{"formula": "a-As2Se3", "case": "one Ar atom, transition state at a single cell's bottleneck: centre to nearest atom of the empty glass 1.73 Å, shortest guest–glass separation Ar···As 3.21 Å", "xc": "r²SCAN+rVV10", "remark": "a learned potential made the glass; the top is approximate, as no saddle converged", "maximum guest harmonic frequency in the frozen-host approximation [cm-1]": 140, "harmonic vibrational frequency of the guest's 2nd highest mode with the glass atoms frozen [cm-1]": 110}
{"formula": "Ga-site vacancy close to the SiO2/GaN(1-100) interface", "case": "4.3 Å inside the GaN layer from interface no. 2, 4-fold N coordination", "xc": "hybrid DFT (HSE06)", "remark": "one site in one model; this method missed its lab check", "vertical CTL from q = -2 to q = -3 with respect to the GaN VBM [eV]": 3.12, "Franck-Condon relaxation energy in charge state -3 after the vertical transition from -2 [eV]": 0.71, "vertical CTL from q = -3 to q = -2 with respect to the GaN VBM [eV]": 1.80, "Franck-Condon relaxation energy in charge state -2 after the vertical transition from -3 [eV]": 0.61, "mass-weighted structural difference between the equilibrium geometries in charge states -2 and -3 [amu^½ Å]": 1.8}
{"formula": "bare Ir(111)", "case": "band of the skeletal bend at C bonded to Co, Ir and O (mixed with the Ir-C stretch of C bonded to Co, Ir and O; skeletal bend at Co bonded to six C and three Ir; the highest in wavenumber of 3 such; one mode per cell) at the reacting site after the step CoCp(CO)2 → Co(C5H5)(CO)* + CO*, 1.0 nm² cell", "xc": "rev-vdW-DF2", "remark": "such values missed their lab check in r2SCAN+rVV10; the product may have lower forms", "band position (harmonic approximation) [cm-1]": 509}
{"formula": "amorphous oxide with a metal composition of In:Ga:Zn = 3:1:1", "case": "Ga atom (bonded to 4 O at 1.81 to 1.86 Å), non-defective cell, melt-quench realization 8", "xc": "DFT (r2SCAN)", "remark": "such values missed their lab check; a learned potential made the glass; the sign means little, as η is near 1", "C_Q(⁷¹Ga) [MHz]": 11.5, "electric field gradient asymmetry parameter": 0.91}
{"formula": "symmetrical tilt grain boundary (20-25)[1-210] in hcp titanium", "xc": "RPBE", "remark": "not checked against measurements; may depend on the cell's size", "work of separation [J/m2]": 3.13}
{"formula": "Al8SbAs7", "sg": "F-43m", "case": "Gd on Al's site, an ordered alloy, on the 16e site with 4 As neighbours at a mean 2.48 Å, with the pure elements as reservoirs", "xc": "r²SCAN with HSE06 band edges", "remark": "the guest's 4f shell is frozen; not checked against measurements", "defect formation enthalpy with the Fermi energy at midgap [eV]": -0.49, "most stable charge state with the Fermi level at midgap [e]": 0.00}
{"formula": "alpha-quartz SiO2", "sg": "P3221", "case": "Mg on Si's site next to interstitial Li, in its lowest form at each charge", "xc": "HSEsol", "remark": "the spin is unsure; not checked against measurements", "trap level Et − Ev (+1/0) [eV]": 1.08, "pressure coefficient of ε(+1/0) − EV [meV/GPa]": 32, "pressure coefficient of the energy separation from the (+1/0) level up to the CBM [meV/GPa]": 72}
{"formula": "monoclinic ZrO2", "sg": "P21/c", "case": "Hf on Zr's site next to interstitial O, charge +1, spin 1/2, about C1 symmetry, nucleus: O with 1 O at 1.37 Å, 2 Zr at 2.19 to 2.58 Å and 1 Hf at 2.81 Å, part of the defect and with the most spin", "xc": "PBEsol on HSE06 geometries", "remark": "this charge is never the stable one", "Fermi contact hyperfine coupling a_iso of ¹⁷O [MHz]": -20.9, "electron–nuclear dipolar coupling constant T for ¹⁷O (A∥ = A_iso + 2T) [MHz]": -82.9, "site spin magnetisation (Voronoi-cell integration) [electrons]": 0.457}
{"formula": "a-WO3", "case": "reaction W-O + HBr → W-Br + H-O of one molecule with one W-O bond, typical W–O bond (1.69 Å) whose attacked W has 5 O neighbours and whose leaving O has 1 W neighbours", "xc": "r²SCAN+rVV10", "remark": "a learned potential made the glass; its cells are open ones, with large voids", "ZPE correction to the energy of the reactant complex (relative to the isolated molecule and pristine glass) [eV]": 0.03}
{"formula": "cation-deficient rocksalt ZnO with 4.17% Y and 2.08% compensating vacancies on the cation sublattice", "case": "zero stress, one Zn45Y2O48 special quasirandom structure (SQS)", "xc": "r²SCAN+rVV10", "unit-cell volume per cation site [Å³]": 19.60}
{"formula": "a-In2O3", "case": "one H2 molecule, deepest energy well in a single cell, centered 2.06 Å from the closest atom of the undisturbed matrix, with a closest contact of 1.80 Å between H and O", "xc": "rev-vdW-DF2 on r²SCAN+rVV10 geometries", "remark": "not checked against measurements; a learned potential made the glass; for the intact gas, which may also react with the glass", "dissolution energy (referenced to the free gas, negative if favorable) [eV]": 0.08}
{"formula": "RhF6 + CH3OH → Rh(CH3O)F5 + HF (gas-phase protonolysis)", "xc": "PW6B95-D3(BJ)//ωB97X-D3(BJ)", "remark": "the same calculation in ωB97M-V missed its lab check on activation energies; a structure keeps a stray imaginary mode", "Δ‡H at 298 K (quartet path, vs. separated reactants) [kJ mol⁻¹]": -48.7}
{"formula": "polar orthorhombic (Pca21) Hf0.5Zr0.5O2 with Sc on 6.25% of the cation sites and W on 3.12% of the cation sites", "case": "stress-free, one quasi-random Zr15Hf14Sc2WO64 cell, uniform polarization reversal with oxygen crossing the cation planes, through Pbcm", "xc": "DFT (PBEsol)", "remark": "not checked against measurements", "energy barrier to polarisation reversal, ΔEb [meV per formula unit]": 151.1, "ΔE between final and initial polarization states, E_final − E_initial, with dopants kept on their original sites [meV per formula unit]": 2.3, "Psp (half the switching charge along c) [μC cm⁻²]": 67.8}
{"formula": "platinum dialuminide", "sg": "Fm-3m", "case": "CaF2 prototype, tensile axis ∥ [221], all other σij = 0", "xc": "DFT (r2SCAN)", "remark": "not checked against measurements; approximate; only a few wavevectors were tested", "soft-phonon-limited theoretical strength (true stress) [GPa]": 12.6, "tensile engineering strain at first instability [%]": 11.5}
{"formula": "gas-phase reaction AlBr3(py) → AlBr3 + pyridine", "case": "py: pyridine", "xc": "a collision-limit estimate on r²SCAN-D4//PBE0-D3(BJ)", "remark": "not checked against measurements", "upper-bound log10 k(p→∞) at 200 °C, with k in s⁻¹": 0.4}
{"formula": "Ge(111) with a monolayer of H (one on each outermost Ge atom)", "case": "etch step (*Ge)GeH2F + HCl(g) → *GeH + GeH2ClF(g) (HCl breaking the last Ge-Ge back bond), supercell cross-section 1.25 nm²", "xc": "transition-state theory on RPBE//r²SCAN+rVV10", "remark": "r2SCAN+rVV10 missed its lab check on barriers", "log10 of the elementary-step rate per free surface site in s⁻¹ from the gas at p = 1 Torr and T = 25 °C": -23.1, "log10 of the elementary-step rate per free surface site in s⁻¹ from the gas at p = 1 Torr and T = 250 °C": -12.0, "log10 of the elementary-step rate per free surface site in s⁻¹ from the gas at p = 1 Torr and T = 600 °C": -6.0}